Computed values

Compound; System; Functional; Remark; Result
a-SiO2 (4.1 OH/nm²); "reaction [CH3O3S]* + MoCl5 → Cl* + [CH3O3S]MoCl4 at a full inhibitor layer of methanesulfonic acid (bound by MeSO3H + OH* → CH3SO3* + H2O; 3.4 per nm²), less one molecule per cell,, 1.45 nm² cell, gas at 10 Pa"; transition-state theory on optB88-vdW//r2SCAN+rVV10; "not checked against measurements; a higher saddle may lie on the way; from a constrained structure, not a true saddle; one patch of a glass that a learned potential made; the slab has a lower form; with estimated vibrations"; "Ea(from adsorbed state, 400 °C) in the Arrhenius rate law 1.34 eV; log10 k_fwd (k_fwd in s⁻¹, adsorbed reactant) at 400 °C 3.2; decadic logarithm of the reverse reaction rate constant, k in s⁻¹, at 400 °C 8.2; log10 γ (γ = reaction probability per collision) at 400 °C -7.4"
clean (111) facet of Cu; "reaction HfCp(NMe2)3 → Hf(C5H5)(NMe2)2* + NMe2* (HfCp(NMe2)3 = (cyclopentadienyl)tris(dimethylamido)hafnium) at a full inhibitor layer of butanethiol (bound by BuSH → C4H9S* + ½ H2; 6.1 per nm²), 1.48 nm² cell, gas at 10 Pa"; transition-state theory on rev-vdW-DF2//r2SCAN+rVV10; "not checked against measurements; a surface atom is drawn up, over an unknown barrier; from a constrained structure, not a true saddle; includes a rearrangement of the surface; the inhibitors move aside, over an unknown barrier; with estimated vibrations"; "Ea(from adsorbed state, 250 °C) in the Arrhenius rate law 2.66 eV; log10 k_fwd (k_fwd in s⁻¹, adsorbed reactant) at 250 °C -15.9; log10 γ (γ = reaction probability per collision) at 250 °C -31.6"
clean (0001) facet of Ru; "reaction HfCp(NMe2)3 → C11H22HfN3* + H* (by C-H scission; HfCp(NMe2)3 = (cyclopentadienyl)tris(dimethylamido)hafnium) at a full inhibitor layer of methanethiol (bound by MeSH → CH3S* + ½ H2; 6.3 per nm²), less one molecule per cell,, 1.57 nm² cell, gas at 10 Pa"; transition-state theory on optB88-vdW//r2SCAN+rVV10; "not checked against measurements; the inhibitors move aside, over an unknown barrier; with estimated vibrations"; "Ea(from adsorbed state, 250 °C) in the Arrhenius rate law 0.63 eV; log10 k_fwd (k_fwd in s⁻¹, adsorbed reactant) at 250 °C 2.2; decadic logarithm of the reverse reaction rate constant, k in s⁻¹, at 250 °C 9.6; log10 γ (γ = reaction probability per collision) at 250 °C -9.5"
amorphous Si3N4 (4.3 NH2 and 4.3 NH per nm²) with WCl5 chemisorbed at a surface N-H site as N-WCl4* after loss of HCl; reaction WCl4* + H2 → WHCl3* + HCl, 1.16 nm² cell, gas at 10 Pa; transition-state theory on ωB97M-V//r2SCAN+rVV10; "not checked against measurements; its edge-sharing tetrahedra may be unusually reactive; one patch of a glass that a learned potential made; the slab has a lower form"; "Ea(from adsorbed state, 250 °C) in the Arrhenius rate law 1.38 eV; log10 k_fwd (k_fwd in s⁻¹, adsorbed reactant) at 250 °C -2.8; decadic logarithm of the reverse reaction rate constant, k in s⁻¹, at 250 °C 6.8; Arrhenius activation energy for desorption of the gaseous product at 250 °C 0.30 eV; log10(k_des/s⁻¹) of the gaseous product at 250 °C 12.2; log10 γ (γ = reaction probability per collision) at 250 °C -15.8"
a-Al2O3 (7.2 OH/nm²); "reaction O-H* + MoO2Cl2 → O-MoO2Cl* + HCl at a full inhibitor layer of chlorotrimethylsilane (bound by SiMe3Cl + H* → SiC3H9* + HCl; 2.7 per nm²), 1.11 nm² cell, gas at 10 Pa"; transition-state theory on r2SCAN+rVV10; "not checked against measurements; one patch of a glass that a learned potential made; the slab has a lower form; with estimated vibrations"; "Ea(from adsorbed state, 400 °C) in the Arrhenius rate law 0.76 eV; log10 of the prefactor of the reaction from the adsorbed state in s⁻¹ at 400 °C 13.2; log10 k_fwd (k_fwd in s⁻¹, adsorbed reactant) at 400 °C 7.5; decadic logarithm of the reverse reaction rate constant, k in s⁻¹, at 400 °C 9.2; log10 γ (γ = reaction probability per collision) at 400 °C -6.2"
clean (110) facet of W; "reaction Mo(CO)6 → Mo(CO)5* + CO* at a full inhibitor layer of butyltrihydroxysilane (bound by Si(nBu)(OH)3 → SiC4H11O3* + ½ H2; 5.4 per nm²), less one molecule per cell,, 1.48 nm² cell, gas at 10 Pa"; transition-state theory on rev-vdW-DF2//r2SCAN+rVV10; "not checked against measurements; from a constrained structure, not a true saddle; the inhibitors move aside, over an unknown barrier; the reference layer relaxed to a lower form; with estimated vibrations"; "Ea(from adsorbed state, 250 °C) in the Arrhenius rate law 2.14 eV; log10 k_fwd (k_fwd in s⁻¹, adsorbed reactant) at 250 °C -10.6; log10 of the forward rate per site in s⁻¹ at 250 °C, ignoring the reverse reaction -19.4"
amorphous HfO2 with 6.7 OH per nm²; "reaction O-H* + HfCl4 → O-HfCl3* + HCl at a full inhibitor layer of acetic acid (bound by AcOH + OH* → C2H3O2* + H2O; 6.7 per nm²), less one molecule per cell,, 1.19 nm² cell, gas at 10 Pa"; transition-state theory on rev-vdW-DF2//r2SCAN+rVV10; "not checked against measurements; from a constrained structure, not a true saddle; one patch of a glass that a learned potential made; with estimated vibrations"; "Ea(from adsorbed state, 250 °C) in the Arrhenius rate law 1.71 eV; log10 k_fwd (k_fwd in s⁻¹, adsorbed reactant) at 250 °C -3.4; log10 γ (γ = reaction probability per collision) at 250 °C -8.3"
pristine (100) surface of TiN; "reaction Mo(MeCp)(CO)2(NO) → O* + C8H7MoNO2* (Mo(MeCp)(CO)2(NO) = dicarbonyl(methylcyclopentadienyl)(nitrosyl)molybdenum) at a full inhibitor layer of bis(dimethylamino)dimethylsilane (bound by SiMe2(NMe2)2 → SiC4H12N* + C2H6N*; 1.1 per nm²), less one molecule per cell,, 1.78 nm² cell, gas at 10 Pa"; transition-state theory on r2SCAN+rVV10; "not checked against measurements; an unconfirmed saddle; its electronic state is in doubt; with estimated vibrations"; "Ea(from adsorbed state, 250 °C) in the Arrhenius rate law 0.50 eV; log10 of the prefactor of the reaction from the adsorbed state in s⁻¹ at 250 °C 13.1; log10 k_fwd (k_fwd in s⁻¹, adsorbed reactant) at 250 °C 8.3; decadic logarithm of the reverse reaction rate constant, k in s⁻¹, at 250 °C 3.8; log10 γ (γ = reaction probability per collision) at 250 °C 0.0"